## Ru8Si3Ge9 (space group P1)
PBEsol results
average volume per atom: 14.7 A^3/atom

## orthorhombic Cd<sub>4</sub>SSe<sub>2</sub>Te (space group Amm2)
PET-OMAD-S (machine-learned potential) results
isotropic shear modulus μ (Hill approximation): 14.09 GPa
isotropic Young's modulus in the Voigt–Reuss–Hill (VRH) scheme: 38.60 GPa
Poisson's ratio (Hill): 0.370
polycrystalline P-wave velocity: 3.504 km s⁻¹
polycrystalline transverse sound velocity: 1.593 km s⁻¹
Debye temperature Θ<sub>D</sub> from the average sound velocity: 174.7 K

## Zn3Si3WO12 (space group R3), Li substituting for Zn, 1 in 6
OFR2 results
total spin magnetic moment of the cell: 1 μ_B
maximum local spin moment: 0.590 μ_B

## monoclinic Mo<sub>8</sub>Nb<sub>2</sub>W (space group C2/m), (0 0 1) slab, 20.4 Å thick
rev-vdW-DF2 results
E<sub>vac</sub> − E<sub>F</sub>: 3.47 eV

## rutile MgF2 (space group P42/mnm), Se substituting for F, under -1% of biaxial strain in the (001) plane, 1 in 16
PBEsol results
a: 4.579 angstrom
c: 3.250 angstrom
mean distance between the dopant and its 3 nearest neighbours: 2.491 angstrom
per-atom volume change ΔV/V<sub>0</sub>: 5.665 %

## Sc2O3 (space group R-3c)
HSE06 results
formation enthalpy: -3.75 eV atom⁻¹
experiment: Sc2O3 (Ia-3): formation enthalpy = -1906.7 kJ/mol (298 K)

## tetragonal Ca<sub>2</sub>Ga<sub>3</sub>Ir<sub>4</sub>Zn (space group P-4m2), neutral interstitial H, 40-atom supercell, elemental reference states
r2SCAN results
energy of formation: -0.12 eV

## BeCdSe2 (space group Pmn21)
PBEsol results
isotropic shear modulus μ (Hill approximation): 27.62 GPa
isotropic Young's modulus in the Voigt–Reuss–Hill (VRH) scheme: 72.01 GPa
Poisson's ratio (Hill): 0.303
polycrystalline P-wave velocity: 4.285 km s⁻¹
polycrystalline transverse sound velocity: 2.276 km s⁻¹

## rhombohedral Cd<sub>4</sub>Hg<sub>2</sub>SSe<sub>5</sub> (space group R3), neutral vacancy on the Hg sublattice (site 2 of 2), 24 atoms per supercell
BEEF-vdW results
remark: doubtful: the moment doesn't fit the electron count, so bands are partly filled on this k-mesh
total spin magnetic moment of the cell: 1.389 μ_B
maximum local spin moment: 0.159 μ_B

## orthorhombic MoO<sub>4</sub>Zr (space group Cmmm), (1 0 0) slab, 6.7 Å thick
HSE06 results
remark: doubtful
theoretical band-gap energy: 1.06 eV

## monoclinic AuBiMgTe<sub>3</sub> (space group P2<sub>1</sub>/m), (1 1 0) slab, 7.8 Å thick
PBEsol results
electron affinity: 3.95 eV

## monoclinic Ge<sub>2</sub>Si<sub>3</sub>Sn<sub>2</sub> (space group Cm), neutral vacancy on the Sn sublattice (next to 3 Si and 1 Sn), 42 atoms per supercell
HSE06 results
theoretical ε(lowest unoccupied) − ε(highest occupied): 0.000 eV

## hexagonal CuPt<sub>3</sub>Y<sub>2</sub> (space group P6<sub>3</sub>/mmc)
PBEsol results
D(E) averaged from about 0.4 eV below to about 0.4 eV above E<sub>F</sub>: 0.426 states/eV per atom

## cubic IrSn<sub>2</sub> (space group Fm-3m), Ni dopant on a Sn site, substituted fraction x = 1/16
HSE06 results
D(E) averaged from about 0.4 eV below to about 0.4 eV above E<sub>F</sub>: 0.411 states/eV per atom

## rhombohedral Co<sub>2</sub>O<sub>6</sub>PdRh (space group R3)
r2SCAN results
remark: doubtful: two programs disagree under PBEsol
formation enthalpy: -0.98 eV atom⁻¹

## monoclinic Al<sub>6</sub>IrRh<sub>5</sub> (space group C2/m), Zn dopant on an Al site (next to 2 Ir and 6 Rh), substituted fraction x = 1/18
LDA results
D(E) averaged from about 0.4 eV below to about 0.4 eV above E<sub>F</sub>: 0.300 states/eV per atom